Computed values

With r2SCAN+U, we obtain for monoclinic Ba2NpAmO6 (space group C2/m) a computed lowest direct bandgap of 0.57 eV and a computed band gap including spin-orbit coupling of 0.37 eV.
Calculations on Ca3YIn2 (space group Pmc21) with DFT (r2SCAN) yield a heat of formation of -0.5 eV/atom.
With DFT (r2SCAN), we obtain for hexagonal MgCo6As4 (space group P-6m2) a ⟨V_Bader⟩(Mg) of 5.7 Å3, a ⟨V_Bader⟩(Co) of 11.4 Å3 and a ⟨V_Bader⟩(As) of 16.9 Å3.
With r2SCAN+rVV10, we obtain for monoclinic Rb2Ag2GeS4 (space group C2/c) a shear modulus of 11.4 GPa, a Young's modulus of elasticity of 29.5 GPa, a Poisson's ratio of 0.30, a ρ_calc of 4.22 g/cm³, a B of 24.0 GPa and a universal anisotropy factor A_U of 0.09. Experiment gives Rb2Ag2GeS4 (monoclinic) a density of 4.159 g/cm³ (X-ray density).
With DFT (r2SCAN), we obtain for orthorhombic PaTcH5 (space group Immm) a heat of formation of -0.3 eV/atom.
Calculations on hexagonal ZrPtGa (space group P-62c) with DFT (r2SCAN) yield an average interband ε₂ between 800 and 2500 nm of 24.
With DFT (r2SCAN), we obtain for HfZrNi2Pd2In2 (space group P-4m2) a C11 of 229 GPa, a C12 of 99.9 GPa, a C13 of 138 GPa, a C33 of 187 GPa, a C44 of 65.2 GPa and a C66 of 27.3 GPa.
With r2SCAN + SOC, we obtain for monoclinic C3H5N7O5 (space group P21) a valence-band spin splitting of 0.00 meV and a conduction band spin-splitting energy of 0.00 meV.
With DFT (r2SCAN), we obtain for the 119Sn Mössbauer spectrum of TiV2Sn (space group P42/mmc) a Sn Mössbauer isomer shift with respect to CaSnO3 or SnO2 of 1.46 mm/s, a ΔE_Q(Sn) of 0.42 mm/s, a zz component of the Sn electric-field-gradient tensor in its principal axis system of -4.97 ×10²¹ V/m² and an EFG asymmetry parameter η at the Sn site of 0.43.
With r2SCAN shifted to the HSE06 gap, we obtain for monoclinic BiNbO4 (space group C2/c) a refractive index n along [010] at λ = 589 nm of 2.41, a refractive index n at 61° from [100] (λ = 589 nm) of 2.51 and a RI at 589 nm (21° from the c axis) of 2.61.
With DFT (r2SCAN), we obtain for trigonal Pd6BP (space group P-31c) an ε_1 at 633 nm of -3.1 and an imaginary part of the dielectric constant at a wavelength of 633 nm of 16.
Calculations on tetragonal KNa2CoO4 (space group I-42m) with r2SCAN+U yield a magnetization M of 0.0 Bohr magnetons per atom.
Calculations on YCu2F6 (space group C2/m) with DFT (r2SCAN) yield an on-site magnetic moment m_Cu of 0.43 μ_B.
With DFT (r2SCAN), we obtain for Nb2VCo3 (space group P63/mmc) an imaginary part of the interband dielectric function at 3 eV of 23 and an imaginary part of the interband dielectric function at 5 eV of 11.
With DFT (r2SCAN), we obtain for La2Bi2O7 (space group P21) a m_h* along b of 5.9 m0, an effective hole mass 20° away from the [10−1] direction of 38 m0 and an effective hole mass 11° away from the [101] direction of 47 m0.
With DFT (r2SCAN), we obtain for tetragonal Y2MgIn (space group P4/mmm) an absorption cross section per unit volume of a small sphere in water from 400 to 700 nm of 17 μm²/μm³ and an absorption cross section per unit volume of a small sphere in water from 700 to 1350 nm of 4.0 μm²/μm³.
With r2SCAN+U, we obtain for rhombohedral TaVF6 (space group R-3m) a rate of change of the band gap with pressure of 13.6 meV/GPa, a computed derivative of the band gap with respect to ln V of -1.06 eV, a computed dE_g^dir/d ln V of -1.81 eV, a slope of ln(magnetic moment) vs. ln(volume) of 0.23 and a B of 78.3 GPa.
Calculations on tetragonal PdAgAu (space group I4mm) with DFT (r2SCAN) yield an unscreened intraband plasma energy of 7.03 eV, a minimum unscreened plasma energy over polarizations of 6.64 eV, a quasi-static Q_LSPR (−ε_1/ε_2) at 633 nm of 0.50, an opaque-surface solar absorptance α_sol of 33 %, a visible light transmittance of a 10 nm film of 30 % and a spectral width of the indefinite-permittivity range of 0.00 eV.
Calculations on hexagonal LaPtCu4 (space group P-6m2) with DFT (r2SCAN) yield a spectral width of the indefinite-permittivity range of 0.00 eV and an average interband ε₂ between 800 and 2500 nm of 55.
With DFT (r2SCAN), we obtain for tetragonal Ca2PdGa3Al4 (space group P-4m2) a wavelength of the dip in reflectivity of 650 nm and a dip reflectance of 48 %.
With DFT (r2SCAN), we obtain for orthorhombic Sr6Zn5Al (space group Cmmm) a shear modulus of 19.2 GPa, a Young's modulus of elasticity of 47.0 GPa, a Poisson's ratio of 0.22, a ρ_calc of 4.10 g/cm³, a B of 28.3 GPa and a universal anisotropy factor A_U of 0.39.
Calculations on triclinic C2H6N10 (space group P-1) with r2SCAN+rVV10 yield a DOS effective mass m_d* of the conduction band of 10 m0, a conduction-band effective DOS at 300 K of 7.9e+20 cm⁻³, an E_CB2 − E_CB1 of 0.01 eV, a m_h* of 11 m0, a density of states effective mass of holes of 13 m0 and an effective density of states for holes at T = 300 K of 1.2e+21 cm⁻³.
Calculations on triclinic Ca2AgHgF8 (space group P-1) with DFT (r2SCAN) yield a magnetization M of 0.0 Bohr magnetons per atom.
With DFT (r2SCAN), we obtain for hexagonal Zr2Fe3Sn (space group P63/mmc) a L* of 78, an a* value of 2, a yellowness (b*) of 3 and a CIE 1976 a,b chroma of 4.